Computed values

1. Ca2V2O7 in C2/m: DFT (r2SCAN) distance to the next valence band 0.01 eV
2. FeRhI6 in P-31m, no. 162: r2SCAN+U+rVV10 energy of formation -0.27 eV per atom
3. Ba2V5O8(PO4)4 in Cm: r2SCAN+U mean Bader basin volume (Ba) 24.4 Å³, mean Bader basin volume (V) 7.3 Å³, mean Bader basin volume (P) 2.8 Å³, mean Bader basin volume (O) 16.1 Å³
4. C8H14K2O12 in P21/c: r2SCAN+rVV10 electrons per atom (filled shells, O 2p) 4.8, band centre from the valence band top (filled shells, O 2p) -3.01 eV